According to r2SCAN+rVV10 with HSE06 band edges, a bcc W(110)/ferroelectric orthorhombic ZrO2(110) stack, coincidence cell 2 (remark: this method failed a lab check: a barrier's change between two metals on one substrate) has an electron barrier of 1.44 eV and a hole barrier of 4.06 eV. At the r2SCAN+rVV10 with HSE06 band edges level, a cubic Ca(111)/rhombohedral RbErS2(0001) stack (remark: this method failed a lab check: a barrier's change between two metals on one substrate; 4f levels left out) shows an electron barrier of 2.85 eV and a hole barrier of 0.316 eV. At the r2SCAN+rVV10 with HSE06 band edges level, a Sb(0001)/rutile-type SiO2(100) stack shows an electron barrier of 2.26 eV. At the r2SCAN with HSE06 band edges level, a Eu/Si(001) stack shows an electron barrier of 0.136 eV and a hole barrier of 0.983 eV.